Computed values

transition-state theory on RPBE//r²SCAN+rVV10 gives the reaction C2H5* + H* → C2H6(g) (recombinative desorption) at two neighbouring top atoms (Ga-C2H5 and Ga-H) on otherwise hydrogen-covered GaN(0001) surface (fractional H surface coverage 0.75, slab supercell with 1.05 nm² surface area per side) (remark: r2SCAN+rVV10 missed its lab check on barriers) a lg(k/s⁻¹) at 700 °C of 2.4, a lg(k/s⁻¹) at 900 °C of 4.3 and a lg(k/s⁻¹) at 1100 °C of 5.6.
transition-state theory on rev-vdW-DF2//r²SCAN+rVV10 predicts that the reaction CH3* + H* → CH2* + H2(g) (elimination from an adsorbed fragment; the group's H leaves with the other site's H) at two neighbouring top atoms (C-CH3 and C-H) on 4H-SiC(000-1) passivated with hydrogen except at the sites involved (simulation cell of area 0.98 nm²) (remark: not checked against measurements) has a log₁₀[k(1100 °C)/s⁻¹] for the barrier-crossing step of 1.5, a log₁₀[k(1350 °C)/s⁻¹] for the barrier-crossing step of 3.7 and a log₁₀[k(1600 °C)/s⁻¹] for the barrier-crossing step of 5.3.
transition-state theory on ωB97M-V//r²SCAN+rVV10 predicts that the reaction Ge (adatom) + Al (top layer) → Ge (top layer) + Al (adatom) (an adatom's exchange into the top layer) on clean AlN(10-10) surface (surface supercell of 1.23 nm²) (remark: not checked against measurements) has a lg(k/s⁻¹) at 1100 °C of 3.2, a lg(k/s⁻¹) at 1350 °C of 4.7 and a lg(k/s⁻¹) at 1600 °C of 5.8.
transition-state theory on RPBE//r²SCAN+rVV10 gives the etch step (*Ge)2(*GeH)GeF + HF(g) + HF(g) → (*Ge)2GeF2 + *GeH2 + HF(g) (HF breaking the Ge-Ge dimer bond, with a second HF as the proton's relay) on Ge(100)-2×1 with the dangling bond of every dimer atom saturated by one H (in-plane cell area of 1.28 nm²) (remark: r2SCAN+rVV10 missed its lab check on barriers; a higher saddle may lie on the way) a log10 of the rate constant in s⁻¹ for reaction from the adsorbed state at 25 °C of -14.2, a log10 of the rate constant in s⁻¹ for reaction from the adsorbed state at 250 °C of -2.8 and a log10 of the rate constant in s⁻¹ for reaction from the adsorbed state at 600 °C of 3.3.